WMoN2 (P3m1, No. 156)
functional: PET-OMat-S (machine-learned potential)
second-order elastic constant C44: 43.37 GPa

ZrTi4N5 (C2/m)
functional: PET-MAD-S 1.6 (machine-learned potential)
remark: without LO-TO splitting
highest-frequency Γ mode without LO–TO splitting: 574 cm⁻¹

elemental silver (Ag)
functional: revPBE
N(E) within ~0.2 eV of E_F: 0.271 states/eV per atom
average Fermi velocity: 14.11 10⁵ m/s

β-silver(I) telluride, (001)-oriented surface, 11.6 Å slab
functional: RPBE
remark: doubtful: it includes the strain energy of another functional's geometry
surface energy per unit area: 0.35 J m-2